First-principles data

formula; space group; system; functional; remark; result
yttrium copper cobalt phosphide (YCuCoP2); I-4m2; -; DFT-PBE; -; DOS near EF (about ±0.2 eV) 0.343 states/eV per atom
rock-salt vanadium monocarbide; -; -; LAK; -; "DOS near EF (about ±0.2 eV) 0.546 states/eV per atom; mean carrier speed at the Fermi energy 4.872 10⁵ m/s"
AlInAsSb; Pmm2; in the InAlPSb lattice; DFT (r2SCAN); -; DOS near EF (about ±0.2 eV) 0.347 states/eV per atom
Zr2SiGe; Pmn21; -; DFT-PBE; -; DOS near EF (about ±0.2 eV) 0.236 states/eV per atom
NbV2Si6; C222; at 2 GPa; DFT-PBEsol; -; DOS near EF (about ±0.2 eV) 0.487 states/eV per atom
β′-RuNb; -; -; PBE+rVV10L; -; "DOS near EF (about ±0.2 eV) 1.167 states/eV per atom; mean carrier speed at the Fermi energy 4.638 10⁵ m/s"
L12-ordered Fe3Pt; -; -; DFT-PBE; -; "DOS near EF (about ±0.2 eV) 1.122 states/eV per atom; mean carrier speed at the Fermi energy 3.090 10⁵ m/s; spin polarization near the Fermi level -60.99 %; arithmetic mean of the Voigt and Reuss shear moduli 29.36 GPa; VRH Young's modulus 83.39 GPa; elastic stiffness constant C11 185.2 GPa"
titanium chromium aluminum carbide (TiCrAlC); P-3m1; under biaxial strain of -2% in the (0001) plane; WC; -; "DOS near EF (about ±0.2 eV) 0.485 states/eV per atom; E(ε) − E(0) 10.69 meV/atom; mean in-plane stress (negative in compression) -7.183 GPa"
cadmium germanium nitride; P3m1; -; DFT-PBE; -; DOS near EF (about ±0.2 eV) 0.135 states/eV per atom
Fe2Ni3 intermetallic; R-3m; +1.5% biaxial strain in (0001), no Poisson relaxation; DFT-PBEsol; -; "DOS near EF (about ±0.2 eV) 1.191 states/eV per atom; spin polarization near the Fermi level -62.13 %; largest atomic spin magnetic moment 2.484 μ_B; E(ε) − E(0) 6.641 meV/atom; mean in-plane stress (negative in compression) 6.949 GPa"
potassium scandium lead oxide (KScPb2O6); Amm2; -; r2SCAN+rVV10; doubtful; DOS near EF (about ±0.2 eV) 0.037 states/eV per atom
MoReSe4; -; sheet; RPBE; -; DOS near EF (about ±0.2 eV) 0.523 states/eV per atom